First-principles data

With HSE06 ΔSCF on r²SCAN geometries, we obtain for an O atom (neighbours In at 2.17 Å (which has 6 O), In at 2.19 Å (6 O), In at 2.35 Å (6 O), In at 2.40 Å (5 O); 3.86 Å from the defect) at an O vacancy (charge 0; the missing O was bonded to 4 In; nearest metals In at 1.8 Å, In at 2.0 Å, In at 2.4 Å, In at 2.7 Å and In at 3.6 Å) in amorphous InGaZnO_x (In/Ga/Zn molar ratio 4/1/1) (remark: not checked against measurements; a learned potential made the glass; it may ionize in a larger cell) an O 1s binding energy relative to the average for oxygen in the defect-free film of -0.43 eV.
Calculations on an O atom (bonded to 2 Si at 1.62 Å with an angle of 131°; 3.7 Å from the defect's centre; 2.9 Å into the amorphous SiO2 from the interface) at a Si dangling bond (backed by three Si, a model of the Pb1 centre) with added F (charge 0; at the interface) in a stack of (001)Si/SiO₂ structure with HSE06 ΔSCF (remark: atoms' shifts narrowly missed their lab check; one small model of the interface) yield a XPS binding-energy shift of O 1s from the same atom's defect-free value of -0.09 eV.
With LAK ΔSCF on r²SCAN geometries, we obtain for an O atom (neighbours Ga at 1.83 Å (which has 4 O), Ga at 1.86 Å (5 O), In at 2.16 Å (6 O)) in amorphous ternary oxide containing indium and gallium in a mole ratio of 1 to 1 (no defects, quench #6) (remark: not checked against measurements; a learned potential made the glass) an O 1s binding energy relative to the average for oxygen in the defect-free film of 0.35 eV.
Calculations on a nearest-neighbor Sr_Hf–Sc_Hf pair in ordered Hf₀.₅Zr₀.₅O₂ (Pc) (polar orthorhombic phase, Hf and Zr in alternate (001) planes, charge -1, atom: O with 1 O at 1.49 Å, 1 Sc at 2.12 Å, 1 Zr at 2.16 Å and 1 Sr at 2.53 Å, 2.1 Å from the defect) with PBEsol ΔSCF on r²SCAN geometries (remark: such values missed their lab check; less sure, as charge may have moved towards the hole) yield an O 1s core-level shift relative to the same site in the perfect crystal of 2.60 eV and an O 1s binding energy minus its site-averaged value in the defect-free lattice of 2.37 eV.
With HSE06 ΔSCF on r²SCAN+rVV10 geometries, we obtain for an O atom (in C6H15O3Ti; bonded to C and Ti, and to Hf of the surface) of the adsorbed product of the step O-Ti(OiPr)3* + H2O → O-Ti(OH)(OiPr)2* + iPrOH (earlier: Ti(OiPr)4 binds at O-H and loses OiPr as iPrOH) on hydroxylated (1̄11) face of monoclinic-phase HfO₂ bearing 2.3 terminal and 2.3 bridging OH groups per square nanometer (surface concentration Γ = 0.76 nm⁻²) (remark: not checked against measurements; the product may have lower forms) an oxygen 1s core-level binding-energy shift relative to O bonded to C and Ti in gaseous Ti(OiPr)4 of 0.18 eV.
With LAK ΔSCF on r²SCAN geometries, we obtain for an O atom (neighbours In at 2.09 Å (which has 5 O), In at 2.15 Å (6 O), In at 2.15 Å (6 O); 3.99 Å from the defect) at interstitial H (charge -1; as H on metal; nearest metals Ga at 1.6 Å, Ga at 2.9 Å, In at 2.9 Å, In at 3.0 Å and Ga at 3.2 Å) in amorphous ternary oxide containing indium and gallium in a mole ratio of 3 to 1 (remark: not checked against measurements; a learned potential made the glass; usually not the lowest form at this charge; without the cell's charged background, about 0.2 eV higher per unit of positive charge) an O 1s binding energy relative to the average for oxygen in the defect-free film of -0.52 eV.
With HSE06 ΔSCF, we obtain for an O atom (bonded to 1 Al at 1.86 Å and 2 Zr at 2.09 to 2.14 Å; 0.3 Å from the defect's centre; 0.1 Å into the amorphous ZrO2 from the interface) at an O vacancy (charge +2; 0.1 Å into the amorphous Al2O3 from the interface) in a stack of all-amorphous ZrO₂-on-Al₂O₃ stack (remark: atoms' shifts narrowly missed their lab check; one small model of the interface; includes a wider rearrangement of the stack; atoms move off their sites; the defect has rebonded away from its first site) a XPS binding-energy shift of O 1s from the same atom's defect-free value of 1.58 eV.
With HSE06 ΔSCF on r²SCAN geometries, we obtain for an O atom (neighbours Zn at 2.01 Å (which has 4 O), In at 2.13 Å (5 O), In at 2.16 Å (5 O), In at 2.23 Å (5 O); 2.6 Å from the defect) at an O vacancy holding two H (charge 0; as two H on metals; the missing O was bonded to 3 In and 1 Zn; nearest metals In at 2.0 Å, In at 2.1 Å, Zn at 2.5 Å, In at 2.6 Å and Zn at 3.2 Å) in amorphous InGaZnO_x (In/Ga/Zn molar ratio 2/1/3) (remark: not checked against measurements; a learned potential made the glass) an O 1s binding energy relative to the average for oxygen in the defect-free film of 0.10 eV.